HfO₂ (amorphous, 6.7 surface OH per nm²), surface O atom (bonded to Hf, and to W of the adsorbate; 0.1 Å above the adsorbate-free surface's top heavy atom) beside reacted WCl6 (split into Cl5W (on Hf and O) and Cl (on Hf)), coverage 0.84 per nm²; PBEsol ΔSCF on r2SCAN+rVV10 geometries (remark: its lab check passed, but had no case like this; one small patch, and a learned potential made the glass; other products may be lower; less sure, as electrons probably drifted into a level that the hole pulls down); O 1s binding energy (referenced to the vacuum level of the adsorbate-free surface, calibrated to one measured line) 536.33 eV; O 1s core-level shift with respect to the substrate line 1.82 eV